DFT results

| Crystal | Symmetry | System | Method | Remark | A$_{iso}$(¹³⁹La) [MHz] | Anisotropic ¹³⁹La hyperfine coupling constant b (A∥ = a + 2b) [MHz] |
|---|---|---|---|---|---|---|
| hexagonal La$_{2}$O$_{3}$ | P$\bar{3}$m1 | Ge dopant on a La site (Ge$_{\mathrm{La}}$), charge 0, spin 1/2, about C3v symmetry, nucleus: La with 7 O at 2.34 to 2.78 Å, 6.65 Å from the atom with the most spin | DD-PBE0 on HSE06 geometries | this charge is never the stable one; the isotropic part lacks core polarization | 5.79 | 0.13 |